compound & symmetry & theory & density of states within about 0.2 eV of the Fermi level [states/eV per atom] & mean Fermi velocity [10⁵ m/s] & shear modulus (Hill average) [GPa] & Young's modulus (Hill average) [GPa] & elastic constant C11 [GPa] & elastic constant C12 [GPa] \\
\hline
trigonal LiAg2 & P-3m1, No. 164 & optB88-vdW & 0.295 & 11.30 & 21.05 & 56.57 & 107.7 & 53.17 \\